Simulation summary

- Ge$_{3}$Sn in No. 115, $\mathrm{Al_{Ge}}$ (next to 4 Ge), 4.17% Al: r2SCAN meta-GGA (remark: doubtful: the k-mesh, or the interpolation on it, may be too coarse) electronic density of states near the Fermi level (within about 0.4 eV) 0.156 states/eV per atom
- Pt in No. 225: DFT (PBEsol) (remark: doubtful) electronic density of states near the Fermi level (within about 0.4 eV) 1.485 states/eV per atom